Compound, Space group, System, Theory, Remark, Result
Ag8Bi4Sb4TeSe15, Pm, -, DFT (PBEsol), -, calculated ε(lowest unoccupied) − ε(highest occupied) 0.000 eV
ordered CaAuP0.5Sb0.5 (11-20), No. 156, 4.4 Å slab, DFT (r2SCAN), doubtful: it includes the strain energy of another functional's geometry, surface energy per unit area 0.73 J m⁻²
RbMnVCl6 (11-20), No. 149, 12.6 Å slab, DFT (r2SCAN), -, average nearest-neighbour interatomic distance 2.454 Å; distance between the top and bottom atomic planes of the slab 12.05 Å; smallest interatomic separation 2.206 Å
Co7NiSiGe3, No. 6, -, DFT-LDA, -, electronic density of states near the Fermi level (within about 0.4 eV) 1.078 states/eV per atom; spin polarisation in the vicinity of the Fermi level -7.47 %; highest spin moment of any atom 0.251 μB
Y8ZnTe4Se3, No. 166, "neutral Te-on-Y antisite defect (next to 3 Se and 3 Te), 32 atoms per supercell, pure elements as reference", PET-MAD-S 1.6 (machine-learned potential), -, E_form 1.94 eV
ordered SnMoS2.5Se1.5, No. 8, "two-dimensional (2D) nanosheet, 1 monolayer", HISS, -, calculated direct band gap 1.127 eV
NbVO5, Pnma, "C substituting for O (site 3 of 4), 1 in 20", hybrid DFT (HSE06), -, cell parameter a 11.96 Å; lattice constant b 5.543 Å; unit cell dimension c 6.996 Å; average distance from the impurity site to its closest neighbour 1.863 Å; relative variation of the volume per atom 1.696 %
Mn3Ga (10-10), No. 194, 8.8 Å slab, PBEsol+DMFT, not the ground state, max. long-lived d moment (PM state) 2.628 μB; maximum short-time (τ = 0) d-shell moment 3.086 μB
Cu2Al (10-10), No. 164, 14.2 Å slab, DFT (r2SCAN), "doubtful: the cells may differ in a second way, such as a distortion that only some of them made, so their differences needn't come from the stated change", surface energy per unit area 1.65 J m⁻²
Pd2Ag2Al, I4/mmm, "(110) surface, 4.1 Å film", hybrid DFT (HSE06), -, vacuum work function 4.50 eV
Ni5ZnP, No. 123, "substitutional Te on the P site, substituted fraction x = 1/4", SevenNet-l3i5 (machine-learned potential), -, substitutional energy 2.37 eV
ordered Ba2AuAs0.5P0.5, No. 10, "neutral Cu at an interstitial site, 32-site supercell", hybrid DFT (HSE06), doubtful, total magnetic moment per cell 0.500 μB; highest spin moment of any atom 0.009 μB